Calculated properties

Calculations on GaAlSc2O6 [Cm] with DFT-PBE (remark: doubtful: it includes the strain energy of another functional's geometry) yield an enthalpy of mixing ΔH_mix from the C2/m end members ScAlO3 and ScGaO3 of 8.494 meV/atom.